[TASK] oxygen vacancy with incorporated nitrogen near the interface between amorphous Al2O3 and the amorphous InGa3Zn2O8 beneath it, at a depth of 0.8 Å in amorphous InGa3Zn2O8 from interface 2 (remark: one site in one model; shallow levels aren't counted; the passivant doesn't stay bonded at the defect; includes a wider rearrangement of the stack; a more oxidized form may be more stable): stable charge with the Fermi level at the VBM of amorphous InGa3Zn2O8 = 5 e
[TASK] indium on the hafnium site near the interface of a-HfO2 on a-InGa3Zn2O8, layer: amorphous HfO2, distance from interface 1: 1.8 Å, bonded atoms: 6 O (remark: one site in one model; shallow levels aren't counted): stable charge with the Fermi level at the VBM of amorphous InGa3Zn2O8 = 1 e, stable charge with the Fermi level at the CBM of amorphous InGa3Zn2O8 = -1 e